DFT (r2SCAN) gives a neutral Ba vacancy defect in orthorhombic BaSrGe2 [Pmc21] (32-site supercell, all Δμ = 0 relative to the elemental phases) a formation energy of 2.12 eV.
DFT (r2SCAN) gives the (100) surface of orthorhombic TiIn2 [Cmmm] (film 8.5 angstroms in thickness) a density of states within about 0.2 eV of the Fermi level of 0.766 states/eV per atom.
DFT-PBEsol predicts that Co4Pd8NiPt3 [R3m] has a density of 13.28 g/cm³, a mean distance to the nearest neighbour of 2.575 Å, a lattice constant a of 5.374 Å, a lattice constant c of 25.97 Å, a mean distance from Ni to its 12 nearest neighbours of 2.649 Å and a mean distance from Pt to its 12 nearest neighbours of 2.676 Å.
DFT-PBEsol gives monoclinic Hf3ZrC2N2 [C2/m] a formation energy of -1.49 eV/atom.
DFT (r2SCAN) predicts that the (110) surface of tetragonal Mg2NiAg [P4/mmm] (film 19.5 angstroms in thickness) has a density of states within about 0.2 eV of the Fermi level of 0.438 states/eV per atom.
hybrid DFT (HSE06) gives orthorhombic Zr3GeO8 [Fmm2] a lattice constant a of 5.003 Å and a lattice constant c of 10.45 Å.
DFT (r2SCAN) predicts that a neutral Ti vacancy in Ti3Ge [Pm-3n] (32-atom cell) has a mean outward shift of the defect site's first shell of neighbours of -0.009 Å and a largest shift of a host atom of 0.291 Å.
hybrid DFT (HSE06) gives Si substituting for Ga in In5Ga3As8 [R3] (1 in 6) (remark: doubtful: it includes the strain energy of another functional's geometry) a substitution energy of 1.24 eV.